RhAl (CsCl prototype), Σ3 (112)[1-10] symmetric tilt grain boundary, S on Rh site (solute swapped for a Rh atom 1.4 Å from the plane of the boundary, one per 0.87 nm² of boundary area) was studied in r²SCAN (remark: not checked against measurements), where its ΔE_seg from a substitutional site in bulk RhAl (negative = attractive) equals -1.40 eV.